Computed values

Within DD-PBE0 on HSE06 geometries, B on Si's site next to P on Si's site in β-Si3N4 (P63/m) (charge -1, spin 1/2, about C1 symmetry, nucleus: Si with 4 N at 1.73 to 1.74 Å, 4.89 Å from the atom with the most spin) (remark: this charge is never the stable one; the isotropic part lacks core polarization) is found to have an isotropic part of the ²⁹Si hyperfine tensor of -33.1 MHz and an anisotropic HF interaction constant b for ²⁹Si (defined by A∥ = a + 2b) of -1.83 MHz.